DFT results

crystal	symmetry	case	method	remark	result	experimental value
TaN	-	(10-10)-oriented film, ~8 Å thick	HSE06	-	theoretical band gap 0.00 eV	-
(110)-oriented Sc3In2N5 surface	#139	9.1-Å-thick slab	PBEsol	-	surface energy 1.08 J/m²	-
ScRu	-	(110)-oriented film, about 9 Å thick, with niobium in place of the outermost scandium	LDA+SOC	-	density of states within about 0.2 eV of the Fermi level 0.781 states/eV per atom	-
ZrTiC2	#166	-	PBE	doubtful: it includes the strain energy of another functional's geometry	formation energy -0.84 eV per atom	-
(001)-oriented orthorhombic PdSi surface	-	12.2-Å-thick slab	PBE	-	density of states within about 0.2 eV of the Fermi level 0.397 states/eV per atom	-
Bi3As5	#160	neutral Bi antisite on the As site (next to 3 Bi), 32-atom simulation cell, Bi-rich chemical potentials	TPSS	doubtful: it includes the strain energy of another functional's geometry	formation energy 0.54 eV	-
In3Al2GaP2As4	#5	-	MACE-MPA-0 (machine-learned potential)	-	volume 25.4 Å³ per atom	-
Sc2GaN3	-	(10-10)-oriented film, parent-cubic {211} orientation, thickness of about 8 Å, with replacement of the outermost scandium by yttrium	PBEsol	-	electron affinity 3.35 eV	-
LiTaO3	P4/mbm	-	PBE	-	theoretical band gap 2.49 eV	LiTaO3 (R3c): band gap = 4.7 eV
(001)-oriented cubic Ti2C surface	-	4.3-Å-thick slab	r2SCAN	doubtful: it includes the strain energy of another functional's geometry	surface energy 1.98 J/m²	-
Cu6SbAsSe8	#38	-	r2SCAN	-	theoretical band gap 0.00 eV	-
(100)-oriented KGaF4 surface	#119	7.4-Å-thick slab	PBEsol	doubtful: the pseudopotential, basis or grid may have caused an error	surface energy -0.04 J/m²	-
MgZnSe2	#186	-	AM05	-	elastic constant C13 33.63 GPa; elastic constant C33 88.02 GPa; elastic constant C44 16.36 GPa; Poisson's ratio (Hill average) 0.332; longitudinal speed of sound in a polycrystal 4.311 km/s; transverse speed of sound in a polycrystal 2.160 km/s	-
Al7P2As2Sb3	Cm	Si substituting for As (site 1 of 2), 1 in 6	PET-OMat-S (machine-learned potential)	-	substitution energy 1.63 eV	-
(100)-oriented Cd3S2Se surface	#44	8.4-Å-thick slab	r2SCAN	-	mean distance to the nearest neighbour 2.512 Å; distance between the film's outermost nuclei 6.934 Å; shortest distance between two atoms 2.472 Å	-
Au3Y3Se4S2	#146	-	PET-OMat-S (machine-learned potential)	-	shear modulus (Hill average) 12.79 GPa; Young's modulus (Hill average) 34.52 GPa; highest zone-centre vibration of the computed cell 277.2 cm⁻¹; energy of mixing from AuYS2 and AuYSe2 in the P3m1 structure -32.55 meV/atom; Poisson's ratio (Hill average) 0.349; longitudinal speed of sound in a polycrystal 2.934 km/s	-